1. Li2ZnSiSeSTe2 in P1, No. 1: GGA-PBEsol (remark: doubtful) directionally averaged hole effective mass (harmonic mean) 0.818 m_0
2. Ti5CrRh4 in P4/mmm, (110) surface, 6.3 Å film: GGA-PBEsol E_surf 2.27 J m-2
3. Y3Zn2Ag in P-3m1, No. 164: LDA E_form -0.32 eV/atom
4. SrSbS2I(010) surface in P21/m, No. 11, 10.5 Å film: HISS calculated smallest valence-to-conduction band gap at the same k-point 3.046 eV